Calculated properties

Task: estimate the r2SCAN result for Ga4PtRhSr2 (space group Amm2).
Answer: width of the energy range where the principal components of Re ε differ in sign 0.00 eV and mean ε2 over 800–2500 nm (interband only, no Drude term) 32